Simulation summary

Formula, Symmetry, Theory, Remark, Result
CaSrBa2, F-43m, MACE-MPA-0 (machine-learned potential), -, average volume per atom 55 Å^3/atom
Sb4GaP4As, Imm2, r²SCAN+SOC, doubtful: it includes the strain energy of another functional's geometry, E_form 0.3 eV/atom